DFT results

Compound & Functional & ΔE relative to Pa-3 [meV atom⁻¹] \\
\hline
argutite (GeO₂) & PBEsol & -202.2 \\